Computed values

With r2SCAN + SOC, we obtain for AuAsF6 (Ia-3) an energy separation of the spin-split valence bands of 0.00 meV, a linear-in-k valence-band spin-splitting parameter of 0.00 eV Å, a conduction-electron spin splitting of 0.00 meV and a spin-splitting coefficient αCB of 0.00 eV Å.